Simulation summary

1. HCOO adsorbed on Ru(0001) precovered with 1.3 hfac per nm², 1.59 nm² cell, hfac: hexafluoroacetylacetonate: rev-vdW-DF2 closest O(ads)–Ru(surf) contact 2.10 Å, d(O–C) in the adsorbate 1.27 Å, d(C–H) in the adsorbate 1.10 Å